Simulation summary

r²SCAN run on monoclinic CrLi2OF5 in Cm finished: Cr-site bond distance averaged over the first neighbor shell = 1.537 Å